crystal  symmetry  case  functional  remark  result
monoclinic ZrO2  P21/c  La on Zr's site next to Ta on Zr's site, charge 0, atom: Ta with 7 O at 1.94 to 2.24 Å, part of the defect  r²SCAN ΔSCF  such values missed their lab check, which had only other elements; the frozen core may make Ta's shifts 10 to 20% too large  ΔE$_{B}$(Ta 4f) relative to Ta_Zr (q = +1) -0.31 eV; initial-state component of the Ta 4f XPS chemical shift, referenced to tantalum substituting for zirconium in the +1 charge state -0.31 eV; core-hole screening contribution to the Ta 4f binding-energy shift with respect to substitutional Ta_Zr with charge +1 0.00 eV
2H-tungsten disulfide  -  Cl incorporated on the S sublattice complexed with Ta incorporated on the W sublattice, 2H polytype, at the measured lattice, charge 0, atom: Ta with 5 S at 2.42 to 2.43 Å and 1 Cl at 2.50 Å, part of the defect  PBEsol ΔSCF on r²SCAN geometries  such values missed their lab check, which had only other elements; the frozen core may make Ta's shifts 10 to 20% too large  ΔE$_{B}$(Ta 4f) relative to Ta_W (q = -1) 0.70 eV
HfZrO$_{4}$ (HZO)  Pc, #7  Ta incorporated on the Hf sublattice complexed with a Hf monovacancy, polar orthorhombic phase, Hf and Zr in alternate (001) planes, charge -3, atom: Ta with 7 O at 1.97 to 2.19 Å, part of the defect  PBEsol ΔSCF on r²SCAN geometries  such values missed their lab check, which had only other elements; the frozen core may make Ta's shifts 10 to 20% too large  ΔE$_{B}$(Ta 4f) relative to Ta_Hf (q = +1) -0.78 eV